{"compound": "trigonal GaAl2P3 (11-20)", "space_group": "P3m1", "system": "film thickness 7.7 Å", "method": "r²SCAN", "theoretical min. direct gap [eV]": 1.840}